First-principles data

With LAK on r²SCAN geometries, we obtain for a Ga atom (neighbours O at 1.86, 1.88, 1.89, 1.94 and 2.14 Å; nearest metal Zn at 2.94 Å; 4.63 Å from the defect) at an O vacancy holding one H (charge 0; as H on metal; the missing O was bonded to 3 Ga; nearest metals Ga at 1.7 Å, Ga at 1.9 Å, Ga at 2.3 Å, Zn at 3.4 Å and Zn at 3.7 Å) in a-Ga-Zn-O (cation ratio Ga:Zn = 1:2) (remark: not checked against measurements; a learned potential made the glass; it may ionize in a larger cell; the isotropic part lacks core polarization; this form is never the stable one in HSE06) a ⁶⁹Ga Fermi-contact hyperfine constant of 144 MHz, a principal hyperfine parameter Aii(⁶⁹Ga), smallest by absolute value of 140 MHz, an intermediate-magnitude principal value of the ⁶⁹Ga hyperfine tensor of 140 MHz and a largest-magnitude ⁶⁹Ga A-tensor principal component of 152 MHz.

With HSE06 on r²SCAN geometries, we obtain for a Ga atom (neighbours O at 1.84, 1.89 and 2.14 Å; H at 1.99 Å; nearest metal Zn at 2.73 Å; 1.87 Å from the defect) with the most spin in its sphere at an O vacancy holding one H (charge 0; as H on metal; the missing O was bonded to 2 Ga and 1 Zn; nearest metals Ga at 1.7 Å, Ga at 1.9 Å, Zn at 2.6 Å, Ga at 3.0 Å and Ga at 3.2 Å) in non-crystalline In–Ga–Zn oxide with [In]:[Ga]:[Zn] = 1:2:1 (remark: not checked against measurements; a learned potential made the glass; it may ionize in a larger cell; this method's Ga and In couplings were 30 to 70% too small in two measured radicals; the isotropic part lacks core polarization; this form is never the stable one in HSE06) a ⁶⁹Ga Fermi-contact hyperfine constant of 3704 MHz, a principal hyperfine parameter Aii(⁶⁹Ga), smallest by absolute value of 3636 MHz, an intermediate-magnitude principal value of the ⁶⁹Ga hyperfine tensor of 3638 MHz and a largest-magnitude ⁶⁹Ga A-tensor principal component of 3837 MHz.

With HSE06 on r²SCAN geometries, we obtain for a Ga atom (neighbours O at 1.82, 1.83, 1.85 and 1.89 Å; nearest metal In at 3.01 Å; 4.78 Å from the defect) at an O vacancy holding one H (charge 0; as H on metal; the missing O was bonded to 1 In and 2 Ga; nearest metals Ga at 1.8 Å, Ga at 2.0 Å, In at 2.4 Å, Zn at 3.3 Å and In at 3.6 Å) in non-crystalline In–Ga–Zn oxide with [In]:[Ga]:[Zn] = 1:3:2 (remark: not checked against measurements; a learned potential made the glass; this method's Ga and In couplings were 30 to 70% too small in two measured radicals; the isotropic part lacks core polarization; this form is never the stable one in HSE06) a ⁶⁹Ga Fermi-contact hyperfine constant of 33.9 MHz, a principal hyperfine parameter Aii(⁶⁹Ga), smallest by absolute value of 32.2 MHz, an intermediate-magnitude principal value of the ⁶⁹Ga hyperfine tensor of 33.6 MHz and a largest-magnitude ⁶⁹Ga A-tensor principal component of 35.8 MHz.

With DFT (r2SCAN), we obtain for a Ga atom (neighbours O at 1.85, 1.86, 1.87 and 2.06 Å; H at 1.89 Å; nearest metal Ga at 2.81 Å; 1.45 Å from the defect) at an O vacancy holding one H (charge 0; as H on metal; the missing O was bonded to 1 In and 3 Ga; nearest metals Ga at 1.4 Å, Ga at 2.2 Å, In at 2.3 Å, Ga at 2.7 Å and Ga at 3.3 Å) in a-In-Ga-O (cation ratio In:Ga = 1:2) (remark: not checked against measurements; a learned potential made the glass; it may ionize in a larger cell; this method's Ga and In couplings were 30 to 70% too small in two measured radicals; the isotropic part lacks core polarization; this form is never the stable one in HSE06) a ⁶⁹Ga Fermi-contact hyperfine constant of 236 MHz, a principal hyperfine parameter Aii(⁶⁹Ga), smallest by absolute value of 220 MHz, an intermediate-magnitude principal value of the ⁶⁹Ga hyperfine tensor of 220 MHz and a largest-magnitude ⁶⁹Ga A-tensor principal component of 268 MHz.

Calculations on a Ga atom (neighbours O at 1.80, 1.83 and 1.84 Å; H at 1.74 Å; nearest metal Zn at 2.93 Å; 1.74 Å from the defect) at an O vacancy holding one H (charge 0; as H on metal; the missing O was bonded to 2 Ga and 2 Zn; nearest metals Zn at 2.0 Å, Zn at 2.1 Å, Ga at 2.1 Å, Ga at 2.3 Å and Zn at 3.1 Å) in non-crystalline In–Ga–Zn oxide with [In]:[Ga]:[Zn] = 1:3:6 with HSE06 on r²SCAN geometries (remark: not checked against measurements; a learned potential made the glass; this method's Ga and In couplings were 30 to 70% too small in two measured radicals; the isotropic part lacks core polarization; this form is never the stable one in HSE06) yield a ⁶⁹Ga Fermi-contact hyperfine constant of 55.6 MHz, a principal hyperfine parameter Aii(⁶⁹Ga), smallest by absolute value of 49.2 MHz, an intermediate-magnitude principal value of the ⁶⁹Ga hyperfine tensor of 49.5 MHz and a largest-magnitude ⁶⁹Ga A-tensor principal component of 68.2 MHz.

Calculations on a Ga atom (neighbours O at 1.84, 1.84 and 1.87 Å; nearest metal Ga at 2.69 Å; 3.18 Å from the defect) with the most spin in its sphere at an O vacancy holding one H (charge 0; as H on metal; the missing O was bonded to 3 Ga; nearest metals Ga at 1.5 Å, Ga at 2.9 Å, Ga at 3.1 Å, Ga at 3.2 Å and Ga at 3.3 Å) in amorphous Ga-Zn oxide (Ga:Zn = 5:1) with LAK on r²SCAN geometries (remark: not checked against measurements; a learned potential made the glass; the isotropic part lacks core polarization; this form is never the stable one in HSE06) yield a ⁶⁹Ga Fermi-contact hyperfine constant of 1644 MHz, a principal hyperfine parameter Aii(⁶⁹Ga), smallest by absolute value of 1568 MHz, an intermediate-magnitude principal value of the ⁶⁹Ga hyperfine tensor of 1573 MHz and a largest-magnitude ⁶⁹Ga A-tensor principal component of 1792 MHz.